First-principles data

Within DFT-HSE06, lithium nickel aluminum bromide (LiNiAlBr₆) (C2) is found to have a calculated minimum direct band gap of 4.03 eV and a calculated band gap with SOC of 3.69 eV.

lutetium copper zinc oxide (LuCuZn₂O₄) (R-3m) was studied in DFT-HSE06, where its calculated minimum direct band gap equals 3.41 eV.